{"formula": "non-crystalline In–Ga–Zn oxide with [In]:[Ga]:[Zn] = 2:1:1", "case": "O atom (bonded to 4 In; 3.52 Å from the defect) at an O vacancy holding one H (charge +1; as H on metal; the missing O was bonded to 3 In and 1 Ga; nearest metals In at 2.0 Å, Ga at 2.0 Å, In at 2.7 Å, In at 3.3 Å and Ga at 3.6 Å)", "xc": "LAK on r2SCAN geometries", "remark": "such values missed their lab check; a learned potential made the glass", "¹⁷O quadrupole coupling C_Q (eQV_zz/h) [MHz]": -1.32}
{"formula": "hydroxylated tetragonal SrTiO3(001), SrO-ended, with 3.3 OH that bridge two Sr and 3.3 lattice OH per nm²", "case": "etch step *Sr + *OH + HCl(g) → *Sr-Cl + H2O(g) (HCl turning OH into H2O, with its Cl going to Sr), 1.21 nm² cell", "xc": "HSE06-D3(BJ)//r2SCAN+rVV10", "remark": "not checked against measurements; a better way to the gas may need less; no saddle was found; the surface is metastable, as it has a lower form", "Ea,overall (largest rise from any state to a later one, incl. desorption) [eV]": 1.21}
{"formula": "gas-phase DEA channel Ru(CO)4(PH3) + e⁻ → Ru(CO)3(PH3)⁻ + CO", "xc": "ωB97M-V//ωB97X-D3(BJ)", "remark": "not checked against measurements", "0 K thermochemical limit for the reaction [eV]": -0.01}
{"formula": "Cu(100)-supported W4 cluster", "case": "lowest heaped or upright form", "xc": "r2SCAN+rVV10", "shortest intracluster W–W distance [Å]": 2.43, "shortest distance to a surface Cu atom [Å]": 2.46, "net atomic charge summed over the cluster, Bader method [e]": 0.92, "total Hirshfeld spin moment of the cluster [μ_B]": 0.5, "adhesion energy relative to the free cluster frozen in its supported geometry (positive = bound) [eV]": 9.48}
{"formula": "BEt3 adsorbed on hydroxylated α-Al2O3(0001), with 15.3 bridging OH per nm²", "case": "coverage 0.73 per nm², intact", "xc": "ωB97M-V//r2SCAN+rVV10", "remark": "not checked against measurements", "energy of adsorption, negative when adsorption is favorable [eV]": -0.81}
{"formula": "adsorbate-free Si0.75Ge0.25(001)-(2×1) with its in-plane lattice constrained to that of Si (−1.0%)", "case": "reaction Si2H6(g) → Si2H5* + H* (dissociative adsorption) at the two atoms of one dimer (bare Ge and bare Ge), 2.36 nm² cell", "xc": "transition-state theory on rev-vdW-DF2//r2SCAN+rVV10", "remark": "r2SCAN+rVV10 missed its lab check on barriers; one random arrangement of the alloy", "log10 of the surface reaction rate constant in s⁻¹, starting from the adsorbed state, at 800 °C": 9.1, "log10 of the surface reaction rate constant in s⁻¹, starting from the adsorbed state, at 1000 °C": 9.5}
{"formula": "reaction AlH(Cp)* → AlH* + (Cp)* on Al/Co-terminated CoAl(110)", "xc": "rev-vdW-DF2", "breaking Al-C bond distance at the TS [Å]": 2.93, "magnitude of the imaginary vibrational wavenumber at the saddle point, slab kept rigid [cm^-1]": 106, "net QTAIM charge on the adsorbate in the transition state [e]": -0.26, "ΔE_ZPE‡ for the forward reaction [eV]": -0.02}
{"formula": "GeAsSe", "sg": "Pnna", "case": "Fe interstitial", "xc": "HSE", "remark": "a lower state may be missing; this method missed its lab check on levels", "zero-phonon line (ZPL) for electron capture at q = +2 [eV]": 1.23, "relaxation energy for electron capture in charge state +2 [eV]": 0.11, "photoluminescence peak energy for radiative recombination of a conduction-band electron with the defect in charge state +2 [eV]": 1.12, "free-to-bound emission linewidth at 300 K (electron capture in charge state +2) [eV]": 0.17}
{"formula": "the reaction Si2H6* → SiH3SiH2* + H* on Si-terminated IrSi(011) (axes b < a < c)", "xc": "harmonic transition-state theory on optB88-vdW//rev-vdW-DF2", "remark": "the same calculation in rev-vdW-DF2 missed its lab check on barriers; an adsorbate has partly split; it probably has a faster way to split", "300 °C reverse rate constant per site at unit coverages, log10(k/s⁻¹)": -4.2}
{"formula": "H/Si(001)-(2×1) with unrebonded SB-type steps", "case": "reaction GeH4(g) + H* → GeH3* + H2(g) (exchange with a surface group; the molecule's Ge atom gives one of its own H atoms to the leaving group, and takes the surface's) at a surface Si atom at a step's edge, 4.73 nm² cell", "xc": "rev-vdW-DF2//r2SCAN+rVV10", "remark": "not checked against measurements", "E_ads before reaction (negative = bound) [eV]": -0.20, "reaction energy after desorption of the gaseous product, relative to the separated reactants [eV]": -0.16, "pre-desorption reaction energy, from separated reactants to adsorbed products [eV]": -0.21, "desorption energy of the gaseous product [eV]": 0.04}
{"formula": "Al(N(CH3)2)F2 adsorbed on Al-terminated γ-TiAl(110)", "xc": "RPBE//rev-vdW-DF2", "remark": "the same calculation in rev-vdW-DF2 missed its lab check on binding energies", "Gibbs free energy change on adsorption (harmonic) at 200 °C and 10 Pa [eV]": -0.19, "Gibbs free energy change on adsorption (harmonic) at 300 °C and 10 Pa [eV]": 0.10, "Gibbs free energy change on adsorption (harmonic) at 400 °C and 10 Pa [eV]": 0.38}
{"formula": "the aqueous conversion of [CoF3(H2O)3] (octahedral, singlet) to [CoF3(H2O)3] (octahedral, quintet)", "xc": "LC-ωPBE-D3(BJ)/SMD//B3LYP-D4 with no outer waters", "remark": "not checked against measurements", "standard Gibbs free energy change at 25 °C [kJ/mol]": -19.8}
{"formula": "wurtzite AlN doped with 8.33% In on the cation sites", "case": "(0001) film at -2% biaxial strain, one quasi-random Al44In4N48 cell, single domain", "xc": "r2SCAN+rVV10", "remark": "not checked against measurements", "piezoelectric modulus e33 [C/m²]": 1.12, "piezoelectric modulus e31 [C/m²]": -0.71, "piezoelectric modulus e15 [C/m²]": -0.48, "e31,f piezoelectric coefficient of a substrate-clamped film [C/m²]": -1.00}
{"formula": "clean Ge(100)-p(2×2) surface with asymmetric dimers", "case": "surface Ge atom (bonded to 3 Ge, and to Si of the adsorbate; 0.5 Å below the adsorbate-free surface's top heavy atom) beside reacted SiHCl3 (split into Cl2HSi (on Ge) and Cl (on Ge)), coverage 0.78 per nm²", "xc": "HSE06 ΔSCF on r2SCAN+rVV10 geometries", "remark": "its lab check passed, but had no case like this; a 3p hole stands in for the 3d one; other products may be lower", "Ge 3d5/2 core ionization energy (relative to the vacuum level of the surface with no adsorbate, calibrated using one experimental peak) [eV]": 33.96, "Ge 3d5/2 binding energy shift relative to the substrate peak [eV]": 0.14}
{"formula": "TiF4 adsorbed on the clean RuAl(110) surface", "case": "coverage 1.00 per nm², intact", "xc": "r2SCAN+rVV10", "shortest Ti-Ru bond length between adsorbate and surface [Å]": 2.36, "shortest F-Ru bond length between adsorbate and surface [Å]": 2.18, "shortest F-Al bond length between adsorbate and surface [Å]": 1.85, "largest Ti-F bond length change upon adsorption [Å]": 0.270}
{"formula": "gaseous BCl(OiPr)⁻", "case": "singlet, in loosely held pieces, anion of: chloro(isopropoxo)boron", "xc": "ωB97X-D3(BJ)", "distance between the boron and chlorine atoms [Å]": 6.101, "distance between the boron and oxygen atoms [Å]": 1.264}
{"formula": "gas-phase reaction Si(tBu)4 → Si(tBu)3 + tBu", "xc": "ωB97M(2)//PBE0-D3(BJ)", "reaction enthalpy for bond cleavage at 298 K [kJ/mol]": 299.6}
{"formula": "hydrolytic cleavage of the silicon–nitrogen bond of the SiCN model compound Si(OH)3-NHSi(CH3)3 by H3O⁺ in aqueous acid", "case": "3 further explicit waters, etchant at 1 mol/L, associative path", "xc": "ωB97M-V/C-PCM//B3LYP-D4", "remark": "this method missed its lab check; ωB97M-V's Si-N barriers are far below those from measured etch rates", "Gibbs energy of activation at 25 °C taken as the largest increase from the reactants or any preceding minimum [kJ/mol]": 42.4, "common logarithm of the transition-state theory (TST) rate per bond per second in 1 molar etchant at 25 °C": 5.4}
{"formula": "sinoite (Si2N2O)", "case": "C at the N position, charge -1", "xc": "r²SCAN", "remark": "such values missed their lab check", "mean initial-state O 1s binding energy shift of 2 atoms at 2.8 Å from the defect centre, relative to the pristine crystal [eV]": -0.94, "N 1s XPS binding energy shift from the pristine host (initial-state approximation, one atom 2.8 Å away from the defect center) [eV]": -0.90, "O 1s XPS binding energy shift from the pristine host (initial-state approximation, one atom 2.9 Å away from the defect center) [eV]": -0.90, "mean initial-state N 1s binding energy shift of 5 atoms at 2.9 Å from the defect centre, relative to the pristine crystal [eV]": -0.88, "O 1s XPS binding energy shift from the pristine host (initial-state approximation, one atom 3.5 Å away from the defect center) [eV]": -0.64}
{"formula": "ZnO (P63mc) with Ta on 2.78% of the Zn sites (1.2×10²¹ cm⁻³)", "case": "periodic array of neutral dopants, at the undoped r2SCAN lattice, site symmetry 3m, no spin-orbit coupling", "xc": "TASK on r2SCAN geometries", "remark": "not checked against measurements; its carriers are neither clearly free nor bound", "mean energy of the Ta d level in the conduction band relative to the VBM [eV]": 4.44, "offset from the valence band maximum to the low-energy edge of the tantalum d resonance in the conduction band [eV]": 4.00, "top of the Ta d states in the conduction band, measured from the valence band maximum [eV]": 5.20, "occupied fraction of the conduction-band tantalum d level [%]": 0.0, "percentage tantalum character of the resonant Ta d level in the conduction band [%]": 50}
{"formula": "Al3Ti", "sg": "I4/mmm", "case": "B hopping between interstitial positions, in the fastest direction, within the (001) plane", "xc": "RPBE + harmonic transition-state theory on rescaled r2SCAN geometries and vibrations", "remark": "not checked against measurements", "log₁₀[D(100 °C)/(m² s⁻¹)]": -23.4, "log₁₀[D(400 °C)/(m² s⁻¹)]": -15.7, "log₁₀[D(800 °C)/(m² s⁻¹)]": -12.2, "diffusion activation energy Q (from the slope of the Arrhenius plot at 400 °C) [eV]": 1.27, "log10 of the diffusion pre-exponential factor D0 (m²/s) at 400 °C": -6.2}
{"formula": "Fe adatom on a freestanding 2H-WS2 monolayer", "xc": "dielectric-dependent range-separated hybrid r2SCAN", "remark": "such values missed their lab check", "donor level (+1/0) above Ev [eV]": 1.74, "donor level (+1/0) below Ec [eV]": 1.19, "(+1/0) charge transition level relative to the vacuum level [eV]": -4.69}
{"formula": "HfO2(-111) (monoclinic, hydroxylated, 2.3 terminal OH nm⁻² + 2.3 bridging OH nm⁻²)", "case": "F atom (bonded to Hf of the surface) of intact adsorbed ClF3, coverage 0.76 per nm²", "xc": "r2SCAN on r2SCAN+rVV10 geometries", "remark": "partly dissociated, with a bond stretched by over 18%; at best metastable, as a reacted form is lower", "net Bader charge of the fluorine atom in the ground state [e]": -0.62}
{"formula": "an adlayer of atomic H on N/Ti-terminated TiN(100)", "case": "1.07 nm² cell", "xc": "rev-vdW-DF2", "remark": "not checked against measurements; at best metastable in rev-vdW-DF2", "mean reaction energy per adsorbate for forming the adlayer from H2(g), at 13.0 nm⁻² [eV]": 0.40, "mean reaction energy per adsorbate for forming the adlayer from H2(g), at 20.5 nm⁻² [eV]": 0.48, "mean reaction energy per adsorbate for forming the adlayer from H2(g), at 22.4 nm⁻² [eV]": 0.49}
{"formula": "non-crystalline In–Ga–Zn oxide with [In]:[Ga]:[Zn] = 5:1:3", "case": "Zn atom (neighbours O at 1.92, 1.93 and 1.94 Å; nearest metal Zn at 2.89 Å; 2.0 Å from the defect) at an O vacancy (charge +1; the missing O was bonded to 2 In and 2 Zn; nearest metals Zn at 2.0 Å, Zn at 2.0 Å, In at 2.5 Å, In at 2.7 Å and Zn at 2.8 Å)", "xc": "HSE06 on r2SCAN geometries", "remark": "a learned potential made the glass; it may ionize in a larger cell; this form is never the stable one in HSE06", "site-projected s spin magnetisation (PAW sphere) [electrons]": 0.021, "p-electron spin moment of the atom within its PAW sphere [electrons]": 0.027, "d-orbital spin population in the atom's PAW sphere [electrons]": 0.013}
{"formula": "adsorbed H atom on amorphous SiO2 (4.1 OH/nm²)", "case": "coverage 0.69 per nm²", "xc": "ωB97M-V//r2SCAN+rVV10", "remark": "the same calculation in r2SCAN+rVV10 missed its lab check; one small patch, and a learned potential made the glass; the surface is metastable, as it has a lower form", "energy of adsorption, negative when adsorption is favorable [eV]": 0.01, "adsorption energy with respect to 1/2 H2(g) [eV]": 2.37}
{"formula": "wurtzite Ga0.75Sc0.25N doped with 4.17% Gd on the cation sites", "case": "stress-free, one quasi-random Ga34Sc12Gd2N48 cell", "xc": "GGA-PBEsol", "remark": "not checked against measurements", "kt² [%]": 8.7}
{"formula": "Ru(0001) surface with a 1/4 ML p(2×2) oxygen adlayer in hcp hollow sites", "case": "C atom (in C6H18N3Ti; bonded to 3 H and N; one of 6 alike) of the adsorbed product of the step Ti(NMe2)4 → Ti(NMe2)3* + NMe2*, coverage 0.99 per nm²", "xc": "RPBE ΔSCF on r2SCAN+rVV10 geometries", "remark": "its lab check passed, but had no case like this; the product may have lower forms; the hole is probably overscreened in this small cell; a charge-transfer final state, so the main line may lie higher", "C 1s binding energy (referenced to the Fermi level, calibrated to one measured line) [eV]": 286.01}
{"formula": "ZrHfO4", "sg": "Pc", "case": "C at the O position complexed with N at the O position, polar orthorhombic phase, Hf and Zr in alternate (001) planes, charge +1, at a 4-fold site of O, C1 symmetry", "xc": "PBEsol at r2SCAN's lattice", "length of the defect's C-N bond [Å]": 1.318}
{"formula": "pristine Pt(111)", "case": "one impact of a neutral 6.8 eV Xe atom, incident at 45° from the normal, on a line that passes 1.37 Å from Pt at the top and 0.74 Å from Pt at the top, slab at 0 K", "xc": "r2SCAN molecular dynamics", "remark": "one trajectory, not a mean", "peak depth of the impinging Xe relative to the slab's highest atom (negative on the vacuum side) [Å]": -1.99, "shortest distance reached between the projectile and any platinum atom [Å]": 2.16, "maximum recoil energy of any Pt target atom [eV]": 1.55}
{"formula": "gas-phase dissociative electron attachment e⁻ + SnMe3 → SnMe2 + CH3⁻", "xc": "PBE0-D3(BJ)//ωB97X-D3(BJ)", "remark": "not checked against measurements", "0 K thermochemical limit for the reaction [eV]": 1.76}
{"formula": "V-substituted 2H-MoSe2 (P63/mmc, 3.12% of Mo replaced, N_V = 5.0×10²⁰ cm⁻³)", "case": "bulk layered crystal, periodic array of neutral dopants, at the undoped r2SCAN+rVV10 lattice", "xc": "r2SCAN+rVV10", "remark": "not checked against measurements; rough, as the carriers share unlike valleys", "⟨Δa/a⟩ expected on full cell relaxation [%]": -0.126, "lattice strain Δc/c₀ at zero stress [%]": -0.624, "lattice strain perpendicular to the c axis upon cell relaxation [%]": 0.123, "ratio of linear lattice strain to dopant concentration, ε/N [Å^3]": -2.49, "computed bandgap variation arising from impurity-induced lattice strain alone [eV]": -0.033}